DFT results

Q: What does GGA-PBE give for yttrium tantalate (YTaO₄) (space group P-4m2) (pressure: 1.5 GPa)?
A: The hole effective mass m_h* harmonically averaged over directions is 1.312 m₀.

Task: estimate the GGA-PBEsol result for Sr₂HfTiO₆ (space group P4/mmm) (-0.5% strain applied along the [100] axis) (remark: doubtful).
Answer: hole effective mass m_h* harmonically averaged over directions 1.220 m₀